With r2SCAN+rVV10, we obtain for an F atom (bonded to Si of the surface; F-surface Si 1.65 Å) of reacted SF6 (split into F4S (with no bond to the surface) and 2 × F (on Si)) on Si0.5Ge0.5(100) with every Si–Ge dimer saturated by OH (on Si) and H (on Ge), adjacent dimers in a row oppositely oriented (coverage 0.82 per nm²) (remark: one random arrangement of the alloy; other products may be lower) a height above the adsorbate-free surface's top heavy atom of -1.9 Å.
With r2SCAN+rVV10, we obtain for an F atom (bonded to C; F-C 1.37 Å; one of 4 alike) of intact adsorbed hexafluorobutadiene on clean (110) surface of GaAs (coverage 0.74 per nm²) a height above the adsorbate-free surface's top heavy atom of 1.5 Å.
With r2SCAN+rVV10, we obtain for an O atom (in ClMoO2; bonded to Mo, and to Ti of the surface) of the adsorbed product of the step O-H* + MoO2Cl2 → O-MoO2Cl* + HCl on hydroxylated anatase TiO2(001), with 4.7 terminal OH per nm² (coverage 0.78 per nm²) (remark: the real surface's full reconstruction is left out; the product may have lower forms) a height above the adsorbate-free surface's top heavy atom of 0.4 Å.
Calculations on an N atom (bonded to 2 C and Ta, and to Si of the surface; N-C 1.49 to 1.50 Å, N-Ta 2.38 Å, N-surface Si 1.85 Å) of intact adsorbed Ta(NMe2)5 on bare β-Si3N4 (0001) surface (coverage 0.67 per nm²) with r2SCAN+rVV10 (remark: the surface is metastable, as it has a lower form; at best metastable, as a reacted form is lower) yield a height above the adsorbate-free surface's top heavy atom of 1.5 Å.
Calculations on a Br atom (bonded to Ti, and to 2 Ru of the surface; Br-Ti 2.86 Å, Br-surface Ru 2.61 to 2.62 Å) of intact adsorbed TiBr4 on (0001) face of ruthenium with 25% of its hcp hollows filled by oxygen in a 2×2 superstructure (coverage 0.99 per nm²) with r2SCAN+rVV10 (remark: partly dissociated, with a bond stretched by over 18%; at best metastable, as a reacted form is lower; a bond of the surface opens) yield a height above the adsorbate-free surface's top heavy atom of 1.1 Å.
Calculations on an N atom (in a molecule with no bond to the surface; bonded to 2 C and Ta; N-C 1.44 to 1.45 Å, N-Ta 2.04 Å; one of 4 alike) of intact adsorbed Ta(NMe2)5 on clean (110) surface of NiAl (coverage 1.08 per nm²) with r2SCAN+rVV10 yield a height above the adsorbate-free surface's top heavy atom of 4.5 Å.
Calculations on an O atom (bonded to C; O-C 1.14 Å; one of 3 alike) of intact adsorbed Mo(CO)6 on adsorbate-free Pt (111) facet (coverage 0.94 per nm²) with r2SCAN+rVV10 (remark: at best metastable, as a reacted form is lower) yield a height above the adsorbate-free surface's top heavy atom of 4.5 Å.
Calculations on a Mo atom (bonded to 2 O and 2 Cl, and to 2 O of the surface) of intact adsorbed MoO2Cl2 on bare β-Ga2O3 (010) surface (coverage 0.73 per nm²) with r2SCAN+rVV10 (remark: the surface is metastable, as it has a lower form; at best metastable, as a reacted form is lower) yield a height above the adsorbate-free surface's top heavy atom of 1.5 Å.
Calculations on an F atom (bonded to W, and to Hf of the surface; F-W 2.15 Å, F-surface Hf 2.13 Å) of intact adsorbed WF6 on pristine (001) facet of m-HfO2 (coverage 0.95 per nm²) with r2SCAN+rVV10 (remark: the surface is metastable, as it has a lower form; at best metastable, as a reacted form is lower; a bond of the surface opens) yield a height above the adsorbate-free surface's top heavy atom of 0.7 Å.
With r2SCAN+rVV10, we obtain for a C atom (bonded to 2 H and 2 C; one of 2 alike) of intact adsorbed (benzene)(1,3-cyclohexadiene)ruthenium on adsorbate-free Mo (110) facet (coverage 0.89 per nm²) (remark: partly dissociated, with a bond stretched by over 18%) a height above the adsorbate-free surface's top heavy atom of 3.3 Å.
With r2SCAN+rVV10, we obtain for a Cl atom (bonded to 2 Zn of the surface; Cl-surface Zn 2.25 to 2.47 Å) of the adsorbed product of the step TiCl3* → TiCl2* + Cl* (earlier: TiCl4 dissociates at its bond to Cl) on bare wurtzite ZnO(10-10) (coverage 0.75 per nm²) (remark: the product may have lower forms) a height above the adsorbate-free surface's top heavy atom of 2.1 Å.
With r2SCAN+rVV10, we obtain for a Cl atom (bonded to W, and to Ir of the surface; Cl-W 2.58 Å, Cl-surface Ir 2.40 Å) of intact adsorbed WOCl4 on Ir(111), with a quarter layer of O in fcc hollows (2×2) (coverage 0.98 per nm²) (remark: partly dissociated, with a bond stretched by over 18%; at best metastable, as a reacted form is lower; a bond of the surface opens) a height above the adsorbate-free surface's top heavy atom of 1.2 Å.
Calculations on an F atom (bonded to C; F-C 1.30 Å; one of 4 alike) of intact adsorbed hexafluorobutadiene on amorphous Al2O3 bearing 7.2 fluorine atoms per square nanometer (coverage 0.90 per nm²) with r2SCAN+rVV10 (remark: one small patch, and a learned potential made the glass; the surface is metastable, as it has a lower form) yield a height above the adsorbate-free surface's top heavy atom of 0.1 Å.
Calculations on an F atom (in C4F3; bonded to C; F-C 1.30 Å) of reacted hexafluorobutadiene (split into 3 × F (on Al) and C4F3 (on Al and N)) on clean (10-10) surface of AlN (coverage 1.08 per nm²) with r2SCAN+rVV10 (remark: other products may be lower) yield a height above the adsorbate-free surface's top heavy atom of 2.4 Å.